Calculated properties

At the HSE06 level, Fe₄HfTa (F4̄3m) shows a C44 of 89.24 GPa, a maximum spin magnetic moment on a single atom of 3.021 μ_B and a VRH Poisson's ratio of 0.252.